Computed values

1. interstitially incorporated O₂ molecule in amorphous indium-gallium oxide (In:Ga molar ratio of 1:2), at a site beside a void where it rests at charge 0 as a triplet O2 molecule, with O bonded to no metal, and O bonded to no metal, Fermi level at the conduction band minimum, against O2 gas: DD-PBE0 (remark: a learned potential made the glass; not checked against measurements, and a related check on crystals missed; without dispersion; one site in one model; includes a lasting rearrangement of the glass) E^f (q = -1) 0.27 eV, E^f (q = -2) -0.83 eV
2. CuO(cod) adsorbed on Cu(111), cod: 1,5-cyclooctadiene: optB88-vdW//rev-vdW-DF2 (remark: the same calculation in rev-vdW-DF2 missed its lab check) formation energy taking Cu(s), CH₄(g), H₂O(g) and H₂(g) as the reference states 7.72 eV
3. CH₃CH₂C(O)CCHC on the (110) surface of molybdenum: RPBE//rev-vdW-DF2 (remark: the same calculation in rev-vdW-DF2 missed its lab check) ΔE_form with CH₄, H₂O and H₂ gases as the energy reference 6.21 eV
4. interstitial H defect in the near-interface region of a SiO₂/4H-SiC(11̄00) stack, 0.1 Å into the 4H-SiC from interface 1, bonded to 1 O at charge +1, bonded to 1 O at charge -1, Fermi level at the VBM of 4H-SiC, against H2 molecules: HISS (remark: one site in one model; the H stays a proton, with its electrons on the stack's own atoms; its depth differs with its charge; not checked against measurements) defect formation energy E_f for q = -1 3.90 eV
5. adsorbed SiCl on Si-terminated CoSi₂(111) carrying 10.8 pre-adsorbed O per nm², 1.12 nm² cell: RPBE//rev-vdW-DF2 (remark: the same calculation in rev-vdW-DF2 missed its lab check on clean surfaces; the surface itself rearranges; the layer rearranges into a lower form than its reference; an adsorbed state may be short-lived; the layer has a lower arrangement that the search missed; may include a further rebuilding of the surface) ΔE_form with SiH₄, HCl and H₂ gases as the energy reference -0.59 eV, shift in adsorption energy vs. the clean surface (positive if weaker) 0.60 eV
6. CH3CHCH3 adsorbed on W(110): rev-vdW-DF2 (remark: this method missed its lab check) ΔE_form (ref. CH₄(g) and H₂(g)) 1.24 eV
7. near-interfacial nitrogen vacancy in the Si₃N₄/Si(111) system, 3.6 Å into the amorphous Si3N4 from interface 2, at a site bonded to 3 Si, Fermi level at the VBM of Si, against N2 molecules: r²SCAN (remark: one site in one model; not converged with the cell's size; not checked against measurements) defect formation energy E_f for q = -1 3.46 eV
8. interstitial O in amorphous In-Ga-Zn oxide (In:Ga:Zn = 1:3:6), at a site where it rests at charge 0 as a peroxide ion, with O bonded to Ga at 1.92 Å, Zn at 2.02 Å, and O bonded to Zn at 2.05 Å, Zn at 2.06 Å, In at 2.65 Å, Fermi level at the conduction band minimum, against ½O2: HSE06 (relaxed in HSE06) (remark: a learned potential made the glass; not checked against measurements, and a related check on crystals missed; one site in one model) E^f (q = 0) 1.16 eV, E^f (q = -1) 0.28 eV, E^f (q = -2) -1.16 eV
9. SiH2I adsorbed on Co/Si-terminated CoSi(100): RPBE//rev-vdW-DF2 (remark: the same calculation in rev-vdW-DF2 missed its lab check) ΔE_form with SiH₄, HI and H₂ gases as the energy reference -1.78 eV
10. CHCHC on the (111) surface of rhodium precovered with 7.9 oxygen atoms per nm², 1.01 nm² cell: optB88-vdW//rev-vdW-DF2 (remark: the same calculation in rev-vdW-DF2 missed its lab check on clean surfaces; the layer rearranges into a higher form than its reference, and a lower one may exist; the search may have missed a lower arrangement of the layer) ΔE_form (ref. CH₄(g) and H₂(g)) 4.92 eV, shift in adsorption energy vs. the clean surface (positive if weaker) 1.69 eV
11. CNCO on the (0001) surface of cobalt: r²SCAN+rVV10//rev-vdW-DF2 (remark: the same calculation in rev-vdW-DF2 missed its lab check) formation energy relative to CH₄(g), NH₃(g), H₂O(g) and H₂(g) 4.87 eV
12. CH3N(C)CH3 adsorbed on Al/Co-terminated CoAl(110): optB88-vdW//rev-vdW-DF2 (remark: the same calculation in rev-vdW-DF2 missed its lab check) ΔE_form with CH₄, NH₃ and H₂ gases as the energy reference 2.00 eV
13. Ta(N(CH3)2)4(NH3) adsorbed on N-terminated ε-TaN(10-11): r²SCAN+rVV10//rev-vdW-DF2 (remark: the same calculation in rev-vdW-DF2 missed its lab check; some starts fell apart, so it may be short-lived) formation energy taking Ta(s), CH₄(g), NH₃(g) and H₂(g) as the reference states 3.74 eV
14. interstitial H near the interface of amorphous Al2O3 on amorphous InGaZn4O7, 6.9 Å into the amorphous InGaZn4O7 from interface 2, bonded to 1 O at charge +1, bonded to 1 In + 1 Zn at charge -1, Fermi level at the VBM of amorphous InGaZn4O7, against H2 molecules: HISS (remark: one site in one model; includes a wider rearrangement of the stack; not checked against measurements) defect formation energy E_f for q = +1 -3.71 eV
15. peroxide defect formed by hole self-trapping (charge state +2) in amorphous In-Ga-Zn-O (In:Ga:Zn = 3:2:1), on atoms within a few Å of an O site at the top of the valence band, originally bonded to Zn at 1.89 Å, Zn at 1.95 Å, In at 2.00 Å, Fermi level at the conduction band minimum, against the perfect film: r²SCAN (remark: a learned potential made the glass; not checked against measurements, and a related check on crystals missed; one site in one model; the holes would rather be in the valence band) E^f (q = +2) 2.93 eV
16. F occupying the oxygen site in a-In₂O₃, at an O site originally bonded to In at 2.12 Å, In at 2.15 Å, In at 2.17 Å, In at 2.47 Å, Fermi level at the conduction band minimum, against ½F2 and ½O2: HSE (remark: a learned potential made the glass; not checked against measurements; one site in one model) E^f (q = +1) -1.61 eV